Calculated properties

Measurements on KNbO3 (Amm2) find a density of 4.64 g/cm³ (298 K). Calculations on rhombohedral potassium niobate with DFT-r2SCAN yield a calculated density of 4.60 g cm⁻³, an E_hull (compound itself excluded from the hull) of -65 meV/atom and a cohesive energy Ec of 5.92 eV/atom.